Computed values

Calculations on ordered Sn0.5Ge0.5O2 (P2/c) with HSE06 yield a theoretical direct gap E_g^dir of 3.53 eV and a bandgap calculated with spin–orbit coupling (SOC) of 3.53 eV.
With a fit to the RPA's screening (on r²SCAN's bands), we obtain for cubic spinel germanium nitride a screening parameter of 1.49 Å⁻¹.